Computed values

[r2SCAN ΔSCF on HSE06 geometries] 4H-SiC with SiO₂ films on its polar faces (model 4), C atom (bonded to 1 C at 1.65 Å and 3 Si at 1.89 to 1.94 Å; 1.1 Å from the defect's centre; 1.3 Å into the 4H-SiC from the interface at the Si face (0001) of 4H-SiC) at a regular C-C bond with added H (charge +1; 0.2 Å into the 4H-SiC from the interface at the Si face (0001) of 4H-SiC) in a stack (remark: atoms' shifts narrowly missed their lab check; one small model of the interface; the passivant doesn't stay bonded at the defect): C 1s XPS chemical shift from the mean binding energy in the defect-free 4H-SiC interior = 1.37 eV
[HSE06 ΔSCF on r2SCAN+rVV10 geometries] adsorbate-free Si(100) with buckled Si-Si dimers in a p(2×2) arrangement, C atom (in C2H5; bonded to 2 H and C, and to Si of the surface) of reacted AlEt3 (split into C4H10Al (on Si) and C2H5 (on Si)), areal coverage of 0.85 per square nanometer (remark: not checked against measurements; other products may be lower): binding-energy shift ΔEB of the C 1s level relative to C with 2 H, C and Al as neighbors in gaseous Et3Al = -0.43 eV
[RPBE ΔSCF on r2SCAN+rVV10 geometries] bare NiSi(010), in the setting Pnma, whose b is the shortest axis, C atom (in CH3Cl2Si; bonded to 3 H and Si) of reacted SiMeCl3 (split into CH3Cl2Si (on Ni and Si) and Cl (on Si)), coverage 0.89 per nm² (remark: not checked against measurements; the thin slab distorts; the surface is metastable, as it has a lower form; other products may be lower): core-level C 1s binding-energy shift (relative to C bonded to 3 H and Si in gaseous SiMeCl3, after adding the adsorbate-free surface's work function) = -1.95 eV
[HSE06 ΔSCF on r2SCAN+rVV10 geometries] a-Si₃N₄ surface at coverages of 4.3 nm⁻² for NH₂ and 4.3 nm⁻² for NH, C atom (in CO2; bonded to 2 O, and to N of the surface) of reacted CO2 (turned into CH2NO2 (with NH2 from the slab, on Si)), areal coverage of 0.86 per square nanometer (remark: not checked against measurements; one small patch, and a learned potential made the glass; the surface is metastable, as it has a lower form; other products may be lower; less sure, as electrons probably drifted into a level that the hole pulls down): ΔBE(C 1s) vs. gas-phase CO₂ (reference C bonded to 2 O) = -3.50 eV
[HSE06 ΔSCF on r2SCAN+rVV10 geometries] α-cristobalite SiO2(101) with 4.9 single silanols per nm², C atom (in C9H24HfN3; bonded to 3 H and N; one of 3 alike) of the adsorbed product of the step O-H* + Hf(NEtMe)4 → O-Hf(NEtMe)3* + HNEtMe, coverage 0.61 per nm² (remark: not checked against measurements; the product may have lower forms): C 1s core-level shift relative to C bonded to 3 H and one N in gas-phase Hf(NEtMe)4 = -0.18 eV
[PBEsol ΔSCF on r2SCAN+rVV10 geometries] pristine MgO (100) facet, C atom (bonded to 3 H and N; one of 8 alike) of intact adsorbed Hf(NMe2)4, areal coverage of 0.71 per square nanometer (remark: not checked against measurements): core-level shift (CLS) of C 1s referenced to the C atom with 3 H and one N as nearest neighbors in an isolated Hf(NMe2)4 molecule = -0.85 eV
[r2SCAN ΔSCF on r2SCAN+rVV10 geometries] Mo(110) (clean surface), C atom (bonded to H and 2 C, and to 3 Mo of the surface) of intact adsorbed CoCp2, areal coverage of 0.89 per square nanometer (remark: not checked against measurements; partly dissociated, with a bond stretched by over 18%): ΔEB(C 1s) relative to C bound to 4 H in CH₄(g), with the adsorbate-free work function φ added to the Fermi-referenced EB = -1.84 eV, initial-state component of the C 1s XPS chemical shift with respect to C coordinated by 4 H in gaseous CH₄, after addition of the adsorbate-free substrate's work function = 2.52 eV, screening contribution to the C 1s binding energy shift with respect to C bound to 4 H in gaseous CH₄, with the work function of the adsorbate-free surface added = -4.36 eV
[r2SCAN ΔSCF on r2SCAN+rVV10 geometries] monoclinic HfO₂(1̄11) hydroxylated to 2.3 bridged and 2.3 terminal OH groups/nm², C atom (bonded to H, 2 C and Ru; one of 5 alike) of intact adsorbed (2,4-dimethylpentadienyl)(ethylcyclopentadienyl)ruthenium, areal coverage of 0.76 per square nanometer (remark: not checked against measurements): core-level C 1s binding-energy shift (relative to C bonded to H, 2 C and Ru in gaseous Ru(EtCp)(dmpd), 1.43, 1.43 and 2.19 Å from its heavy neighbours) = 0.03 eV, initial-state part of the C 1s shift (relative to C bonded to H, 2 C and Ru in gaseous Ru(EtCp)(dmpd), 1.43, 1.43 and 2.19 Å from its heavy neighbours) = 0.81 eV, final-state (screening) part of the C 1s shift (relative to C bonded to H, 2 C and Ru in gaseous Ru(EtCp)(dmpd), 1.43, 1.43 and 2.19 Å from its heavy neighbours) = -0.78 eV
[r2SCAN ΔSCF on r2SCAN+rVV10 geometries] Cu(111) (clean surface), C atom (bonded to 3 H and N; one of 6 alike) of intact adsorbed SiH(NMe2)3, areal coverage of 1.14 per square nanometer (remark: not checked against measurements): C 1s core-electron binding energy shift (ΔCEBE) from C attached to 3 H and one N in gaseous (Me2N)3SiH, with the substrate's pre-adsorption work function φ added = -0.65 eV, initial-state part of the C 1s shift (relative to C bonded to 3 H and N in gaseous SiH(NMe2)3, after adding the adsorbate-free surface's work function) = 1.39 eV, final-state (screening) part of the C 1s shift (relative to C bonded to 3 H and N in gaseous SiH(NMe2)3, after adding the adsorbate-free surface's work function) = -2.04 eV
[PBEsol ΔSCF on r2SCAN+rVV10 geometries] Ru(0001) (clean surface), C atom (in C10H9Ru; bonded to H and 2 C, and to 2 Ru of the surface; one of 2 alike) of reacted RuCp2 (split into C10H9Ru (on Ru) and H (on Ru)), areal coverage of 0.99 per square nanometer (remark: not checked against measurements; other products may be lower): C 1s core-level shift relative to C bonded to H, 2 C and Ru in gas-phase RuCp2 (adsorbate-free surface's work function added) = -0.33 eV
[PBEsol ΔSCF on r2SCAN+rVV10 geometries] clean anatase TiO₂(101) surface, C atom (in C5HF6O2; bonded to H and 2 C) of reacted hexafluoroacetylacetone (enol) (split into C5HF6O2 (on Ti) and H (on O)), areal coverage of 0.86 per square nanometer (remark: not checked against measurements; other products may be lower): C 1s binding energy minus that of C attached to H and 2 C in gas-phase hexafluoroacetylacetone = -1.54 eV
[r2SCAN ΔSCF on r2SCAN+rVV10 geometries] Co(0001) (clean surface), C atom (bonded to 3 H and Si; one of 3 alike) of intact adsorbed SiMe3Cl, areal coverage of 1.19 per square nanometer (remark: not checked against measurements; at best metastable, as a reacted form is lower; the hole is probably overscreened in this small cell): chemical shift of the carbon 1s binding energy relative to C with 3 H and one Si as neighbours in chlorotrimethylsilane vapour, with the surface's pre-adsorption work function added = -0.85 eV, final-state (screening) part of the C 1s shift (relative to C bonded to 3 H and Si in gaseous SiMe3Cl, after adding the adsorbate-free surface's work function) = -1.86 eV
[RPBE ΔSCF on r2SCAN+rVV10 geometries] bare Ir(111), C atom (in C5H5; bonded to H and 2 C, and to Ir of the surface; C-C 1.43 to 1.49 Å, C-surface Ir 2.18 Å; one of 4 alike) of the adsorbed product of the step RuCp2 → Ru(C5H5)* + C5H5*, coverage 0.98 per nm² (remark: not checked against measurements; the product may have lower forms): C 1s core-level shift relative to C bonded to H, 2 C and Ru in gas-phase RuCp2 (adsorbate-free surface's work function added) = -0.33 eV
[r2SCAN ΔSCF on r2SCAN+rVV10 geometries] bare RuAl(110), C atom (bonded to O and Co, and to 2 Ru and Al of the surface; one of 3 alike) of intact adsorbed dicobalt hexacarbonyl tert-butylacetylene, coverage 1.00 per nm² (remark: not checked against measurements; at best metastable, as a reacted form is lower): core-level C 1s binding-energy shift (relative to C bonded to O and Co in gaseous CCTBA, after adding the adsorbate-free surface's work function) = -3.12 eV, initial-state part of the C 1s shift (relative to C bonded to O and Co in gaseous CCTBA, after adding the adsorbate-free surface's work function) = 0.00 eV, final-state (screening) part of the C 1s shift (relative to C bonded to O and Co in gaseous CCTBA, after adding the adsorbate-free surface's work function) = -3.12 eV
[HSE06 ΔSCF on r2SCAN+rVV10 geometries] bare α-Al2O3(0001), C atom (in CH3Al; bonded to 3 H and Al) of reacted AlMe3 (split into CH3Al (on O) and 2 × CH3 (on Al)), coverage 0.73 per nm² (remark: not checked against measurements; other products may be lower): C 1s binding energy shift relative to C bonded to 3 H and Al in gas-phase trimethylaluminum = -1.31 eV
[RPBE ΔSCF on r2SCAN+rVV10 geometries] bare TiN(100), C atom (in C3H5O2; bonded to 2 H and 2 C) of reacted EtCOOH (split into C3H5O2 (on Ti) and H (on Ti)), coverage 0.86 per nm² (remark: not checked against measurements; other products may be lower; the hole is probably overscreened in this small cell; a charge-transfer final state, so the main line may lie higher): core-level C 1s binding-energy shift (relative to C bonded to 2 H and 2 C in gaseous EtCOOH, after adding the adsorbate-free surface's work function) = -2.59 eV
[RPBE ΔSCF on r2SCAN+rVV10 geometries] pristine CoSi₂(111) terminated by a complete Si–Co–Si triple layer, C atom (in C3H5O; bonded to 3 H and C) of reacted EtCOOH (split into C3H5O (on Co and Si) and OH (on Si)), areal coverage of 0.91 per square nanometer (remark: not checked against measurements; other products may be lower): C 1s CLS (reference: C bonded to 3 H and C in gas-phase C2H5CO2H, work function φ of the adsorbate-free surface added) = -1.35 eV
[RPBE ΔSCF on r2SCAN+rVV10 geometries] clean, distorted cubic TaN(100) surface, C atom (bonded to 3 H and Si, and to Ta of the surface) of intact adsorbed SiMe2(NMe2)2, areal coverage of 0.65 per square nanometer (remark: not checked against measurements; the thin slab distorts; the surface is metastable, as it has a lower form; partly dissociated, with a bond stretched by over 18%; the slab is probably too thin, so it may be 0.4 eV off): binding-energy shift ΔEB of the C 1s level from that of C bound to 3 H and Si in gaseous (CH3)2Si[N(CH3)2]2 after addition of the adsorbate-free surface's work function φ = -1.09 eV
[r2SCAN ΔSCF on r2SCAN+rVV10 geometries] bare GaAs(110), C atom (in C2H6In; bonded to 3 H and In; one of 2 alike) of reacted InMe3 (split into C2H6In (on As) and CH3 (on Ga)), coverage 0.74 per nm² (remark: not checked against measurements; other products may be lower): C 1s CLS (ref.: C bonded to 3 H and In in InMe3 gas) = -0.77 eV, initial-state part of the C 1s shift (relative to C bonded to 3 H and In in gaseous InMe3) = 1.11 eV, final-state (screening) part of the C 1s shift (relative to C bonded to 3 H and In in gaseous InMe3) = -1.88 eV
[r2SCAN ΔSCF on r2SCAN+rVV10 geometries] pristine AlN (101̄0) facet, C atom (in CH3; bonded to 3 H, and to Al of the surface; one of 2 alike) of reacted GaMe3 (split into CH3Ga (on Al and N) and 2 × CH3 (on Al)), areal coverage of 1.08 per square nanometer (remark: not checked against measurements; other products may be lower): EB(C 1s) − EB(C 1s, C bonded to 3 H and Ga in gas-phase GaMe3) = -1.78 eV, initial-state part of the C 1s shift (relative to C bonded to 3 H and Ga in gaseous GaMe3) = -0.52 eV, final-state (screening) part of the C 1s shift (relative to C bonded to 3 H and Ga in gaseous GaMe3) = -1.26 eV
[HSE06 ΔSCF on r2SCAN+rVV10 geometries] bare non-crystalline InGaZnO₄, C atom (bonded to H and 2 C) of intact adsorbed hexafluoroacetylacetone (enol), areal coverage of 0.86 per square nanometer (remark: not checked against measurements; one small patch, and a learned potential made the glass; at best metastable, as a reacted form is lower; a bond of the surface opens): C 1s binding energy minus that of C attached to H and 2 C in gas-phase hexafluoroacetylacetone = -1.20 eV
[RPBE ΔSCF on r2SCAN+rVV10 geometries] Rh(111) (clean surface), C atom (in CH3; bonded to 3 H, and to 2 Rh of the surface) of reacted GaMe3 (split into CH3Ga (on Rh) and 2 × CH3 (on Rh)), areal coverage of 1.01 per square nanometer (remark: not checked against measurements; other products may be lower): C 1s binding energy shift with respect to C bound to 3 H and one Ga in gaseous trimethylgallium after addition of the adsorbate-free substrate's work function = -0.73 eV
[r2SCAN ΔSCF on r2SCAN+rVV10 geometries] bare NiAl(110), C atom (bonded to 2 O and C, and to Ni of the surface) of intact adsorbed CF3COOH, coverage 1.08 per nm² (remark: not checked against measurements): C 1s core-level shift relative to C bonded to 2 O and one C in gas-phase CF₃COOH after adding the work function of the adsorbate-free surface = -4.91 eV, initial-state C 1s CLS vs C bonded to 2 O and C in CF₃COOH(g), with the adsorbate-free surface work function Φ added = -0.94 eV, final-state contribution to the C 1s core-level shift relative to C bonded to 2 O and C in gas-phase CF₃COOH after adding the work function of the adsorbate-free surface = -3.97 eV
[PBEsol ΔSCF on r2SCAN geometries] 4H-SiC (space group P63mc), vacancy of C, 4H polytype, charge +2, on the C site with 4 Si at 1.89 Å, atom: C with 4 Si at 1.85 to 1.92 Å, 3.1 Å from the defect (remark: such values missed their lab check): C 1s binding energy shift with respect to the corresponding site in the pristine bulk = 0.93 eV, C 1s core-level binding energy shift relative to the average over C sites in the perfect crystal = 0.95 eV